DFT results

PBE run on TaBiV2O10 (Pm, no. 6) finished: shortest bond length from Bi to its first coordination sphere = 2.058 angstrom, first-shell Bi bond distance (max.) = 2.316 angstrom